Calculated properties

r2SCAN gives cubic Pd6ThO8(211) (space group Fm-3m) a surface energy of 1.4 J/m2.
r2SCAN+rVV10 gives orthorhombic Nb5SiSb2(100) (space group Cmcm) a surface energy of 1.1 J/m2.
r2SCAN+rVV10 gives tetragonal Ba2SnSbO6(100) (space group I4/mmm) a surface energy of 1.0 J/m2.
r2SCAN gives tetragonal Fe3Ni(311) (space group P4/mmm) a surface energy of 2.5 J/m2.
r2SCAN gives trigonal CrNiSb2(10-12) (space group P-3m1) a surface energy of 0.9 J/m2.
r2SCAN+rVV10 predicts that wurtzite magnesium telluride(20-21) (remark: perhaps lowered by a distortion) has a surface energy of 0.6 J/m2.
r2SCAN predicts that hexagonal Ti2Be3Ge(10-10) (space group P6_3/mmc) has a surface energy of 2.3 J/m2.
r2SCAN gives the (201) surface of strontianite (SrCO3) (space group Pnma) a surface energy of 0.6 J/m2.
PBEsol gives monoclinic Nb5TcNi2B6(20-3) (space group Cm) (non-spin-polarized) a surface energy of 3.5 J/m2.
r2SCAN+rVV10 predicts that rhombohedral Pb4HfS6(11-20) (space group R-3c) has a surface energy of 0.4 J/m2.
r2SCAN predicts that tetragonal CdZnSb3As(103) (space group P4_1) (remark: may be polar) has a surface energy of 0.4 J/m2.
r2SCAN gives rhombohedral Cu4Ti11S24(10-14) (space group R-3) (remark: perhaps lowered by a distortion) a surface energy of 0.3 J/m2.
r2SCAN gives tetragonal CuGaSi2P4(110) (space group I-4) a surface energy of 1.3 J/m2.
r2SCAN gives cubic KBaBiNbO6(110) (space group F-43m) a surface energy of 0.6 J/m2.
r2SCAN gives orthorhombic CdPt3O6(001) (space group Cmmm) (remark: may be polar) a surface energy of 1.8 J/m2.
r2SCAN+rVV10 predicts that the (001) surface of NF3 (space group P-1) has a surface energy of 0.1 J/m2.
r2SCAN gives tetragonal BaSr2BiF4(102) (space group P4/mmm) a surface energy of 0.5 J/m2.
r2SCAN gives the (10-11) surface of Tc2Ru3C (space group P-6m2) a surface energy of 3.2 J/m2.
r2SCAN predicts that orthorhombic Rb2Ag5Au5(100) (space group Pmmm) has a surface energy of 0.7 J/m2.
r2SCAN gives the (110) surface of Bi3Rh3O11 (space group Pn-3) a surface energy of 1.2 J/m2.
r2SCAN gives the (100) surface of HfSn2O4 (space group P42/mbc) a surface energy of 0.3 J/m2.
r2SCAN+rVV10 predicts that the (110) surface of AlSb (space group Pm-3n) has a surface energy of 0.5 J/m2.
r2SCAN+rVV10 gives cubic perovskite cesium cadmium tribromide(310) a surface energy of 0.3 J/m2.
PBEsol gives rhombohedral Sr8LaY7Te4S12(10-14) (space group R3m) a surface energy of 0.5 J/m2.
r2SCAN gives the (10-11) surface of Zr2S (space group P63/mmc) a surface energy of 1.8 J/m2.
r2SCAN gives trigonal Y2ZrN3(01-13) (space group P-3m1) a surface energy of 1.6 J/m2.
r2SCAN gives tetragonal ordered Ga0.75Al0.25As(110) (space group I-42m) a surface energy of 0.8 J/m2.
r2SCAN+rVV10 gives the (102) surface of Na2Li2Ca8BiSb3O4 (space group Pmmm) (remark: may be polar) a surface energy of 1.3 J/m2.
r2SCAN predicts that the (11-20) surface of AlRe3O12 (space group R3) has a surface energy of 0.3 J/m2.
r2SCAN predicts that tetragonal CaZnAlSbO6(201) (space group P4_2/n) (remark: may be polar) has a surface energy of 1.7 J/m2.
r2SCAN+rVV10 gives orthorhombic Ge3Te2Se(001) (space group Pnma) a surface energy of 0.3 J/m2.
r2SCAN gives hexagonal KZnN(11-22) (space group P6_3/mmc) (remark: may be polar) a surface energy of 0.4 J/m2.